DFT results

[PET-OMat-S (machine-learned potential)] La₄CoPd₃Ge₄N₄ (space group I4̄2m, no. 121): volume = 17.3 Å³/atom
[PBEsol] MgHg3S4 (space group P-43m), Cl substituting for S, 1 in 32: substitution energy = -0.30 eV
[r²SCAN] Hf₂Ru₆C (space group Fm3̄m, no. 225), N-for-C substitution, 1-in-4 replacement: density of states within about 0.4 eV of the Fermi level = 0.884 states/eV per atom
[r²SCAN] MnBiO4 (space group I41/amd), (110) surface, 10.2 Å film: mean distance to the nearest neighbour = 1.791 Å, distance between the film's outermost nuclei = 9.423 Å, shortest distance between two atoms = 1.629 Å